C9H10N2 in P21, #4 was studied in r²SCAN+D3(BJ), where its ΔEf equals -0.07 eV per atom.
Cu2CdO4 in I41/a, #88 was studied in r²SCAN+D4 (remark: doubtful: it includes the strain energy of another functional's geometry), where its ΔEf equals -0.91 eV per atom.
Pb4SSe2Te in P2/m, #10 was studied in GGA-PBEsol, where its ΔEf equals -0.47 eV per atom.
Within GGA-PBEsol, ordered HgSe0.5Te0.5 in Cm, #8 is found to have a ΔEf of -0.16 eV per atom.
La2LuScO6 in P-6m2 was studied in GGA-PBEsol, where its ΔEf equals -3.30 eV per atom.
Within SOGGA11, Pb10SSeTe8 in C2/m, #12 (remark: doubtful: it includes the strain energy of another functional's geometry) is found to have a ΔEf of -0.46 eV per atom.
AgFe2SbTe4 in Ama2, #40 was studied in r²SCAN+rVV10 (remark: not the ground state; doubtful: it includes the strain energy of another functional's geometry), where its ΔEf equals 0.10 eV per atom.
Sn2C11Si in R3m was studied in GGA-PBEsol, where its ΔEf equals 0.55 eV per atom.
Within r²SCAN, Ti3NbRu3Co in P4mm, #99 is found to have a ΔEf of -0.64 eV per atom.
Within HSE, TaMoCo3Al3 in Pmm2, #25 (remark: doubtful: it includes the strain energy of another functional's geometry) is found to have a ΔEf of -0.19 eV per atom.
Within BEEF-vdW, BaCuZnGe2 in I-4m2 is found to have a ΔEf of -0.36 eV per atom.
TaTi4W5 in P4/mmm, #123 was studied in PET-MAD-S 1.6 (machine-learned potential), where its ΔEf equals 0.00 eV per atom.